Calculations on cubic Bi5Si3 in Pm-3m with MS2 (remark: doubtful: it includes the strain energy of another functional's geometry) yield a formation energy of 0.51 eV/atom.
Calculations on NiAl3 in R-3m with DFT-PBEsol yield a formation energy of -0.23 eV/atom. In experiments on NiAl3 (orthorhombic, Pnma), the formation enthalpy is -36 kcal/mol (298 K).
Calculations on monoclinic NaLi2N3C3O3 in Cm with DFT-r2SCAN (remark: doubtful: it includes the strain energy of another functional's geometry) yield a formation energy of -1.10 eV/atom.
Calculations on hexagonal NiFe in P-6m2 with DFT-PBEsol yield a formation energy of 0.02 eV/atom.
Calculations on orthorhombic In2Ga5P7 in Imm2 with DFT (LDA) (remark: doubtful: it includes the strain energy of another functional's geometry) yield a formation energy of -0.32 eV/atom.
Calculations on tetragonal PtCuTeS in I-4m2 with DFT-PBEsol yield a formation energy of -0.04 eV/atom.
With DFT-PBE, we obtain for monoclinic PtPdNi2Si3Ge in Pm (remark: doubtful: it includes the strain energy of another functional's geometry) a formation energy of -0.49 eV/atom.
With DFT-PBE, we obtain for rhombohedral Pb5S4Se in R-3m (remark: doubtful: it includes the strain energy of another functional's geometry) a formation energy of -0.55 eV/atom.
With DFT (LDA), we obtain for SbI3Cl7F in P1 (remark: doubtful: it includes the strain energy of another functional's geometry) a formation energy of -0.85 eV/atom.
Calculations on monoclinic Li4As3PSe8 in Cm with DFT-PBEsol yield a formation energy of -0.54 eV/atom.
Calculations on a sheet of Mg3CuCl8 in P2/m (1 layer) with PBE+D3(BJ) yield a formation energy of -1.57 eV/atom.
With DFT-PBE, we obtain for orthorhombic PdPBr in P2_12_12_1 a formation energy of -0.18 eV/atom.
Calculations on tetragonal Ba2SrPbHf4O12 in I4/mmm with vdW-DF-C09 (remark: doubtful: it includes the strain energy of another functional's geometry) yield a formation energy of -3.50 eV/atom.
Calculations on Ge5Si3C4 in Pm with DFT (LDA) (remark: doubtful: it includes the strain energy of another functional's geometry) yield a formation energy of 0.49 eV/atom.
With MACE-MPA-0+D3(BJ) (machine-learned potential), we obtain for a sheet of Au2SO4 in Fddd (1 layer) a formation energy of -0.71 eV/atom.
With DFT-PBEsol, we obtain for B2 NiMn a formation energy of 0.04 eV/atom.
With PBE+D3(BJ), we obtain for tetragonal ZnCd3Se4 in I-42m a formation energy of -0.43 eV/atom.
With DFT-PBEsol, we obtain for monoclinic SnSiSe4 in P2_1/c a formation energy of -0.15 eV/atom.
Calculations on rhombohedral TiBiSc2O6 in R3 with WC (remark: doubtful: it includes the strain energy of another functional's geometry) yield a formation energy of -2.80 eV/atom.
Calculations on BCT-zinc monoxide with DFT (LDA) yield a formation energy of -1.73 eV/atom. Measurements on ZnO (wurtzite, P63mc) find a formation enthalpy of -350 kJ/mol, or -1.81 eV/atom (300 K).
Calculations on a free-standing 2D crystal of Al3GaTe2SeS with PET-OMAD-S+D3(BJ) (machine-learned potential) yield a formation energy of -0.32 eV/atom.
Calculations on Sc2O3 in C2/m with DFT-PBE (remark: doubtful: it includes the strain energy of another functional's geometry) yield a formation energy of -3.57 eV/atom. In experiments on Sc2O3 (Ia-3), the formation enthalpy is -3.9523 eV/atom (298 K).
With DFT (LDA), we obtain for orthorhombic ZrNiSi2 in Pmn2_1 (remark: doubtful: it includes the strain energy of another functional's geometry) a formation energy of -0.67 eV/atom.
Calculations on Zn8S6SeTe in Cm with DFT-PBEsol yield a formation energy of -0.71 eV/atom.
Calculations on a free-standing 2D crystal of GeBiGaSe4 with DFT-PBE yield a formation energy of -0.34 eV/atom.
Calculations on a free-standing 2D crystal of rhombohedral SnBiSbTe4 in R3m (number of layers: 1) with DFT-PBE (remark: doubtful: it includes the strain energy of another functional's geometry) yield a formation energy of -0.21 eV/atom.
With PET-OMat-S (machine-learned potential), we obtain for fluorite-type Al2Cu a formation energy of -0.19 eV/atom. Experiment gives Al2Cu (I4/mcm) a formation enthalpy of -9.75 kcal/mol (298 K).
With DFT-PBEsol, we obtain for rhombohedral Fe2ScIn3S8 in R-3m (remark: doubtful: it includes the strain energy of another functional's geometry) a formation energy of -0.69 eV/atom.
With DFT-PBE, we obtain for rhombohedral IrCoSi4 in R-3m a formation energy of -0.46 eV/atom.
With SevenNet-l3i5 (machine-learned potential), we obtain for fluorite-type cobalt disilicide a formation energy of -0.49 eV/atom. In the lab, it shows a formation enthalpy of -24.6 kcal/mol (298 K).
With DFT-PBE, we obtain for monoclinic ZrSnSe4 in P2/m (remark: doubtful: it includes the strain energy of another functional's geometry) a formation energy of -0.78 eV/atom.
Calculations on cubic cesium hexachloroplatinate(IV) in Fm-3m with DFT-PBE yield a formation energy of -1.31 eV/atom.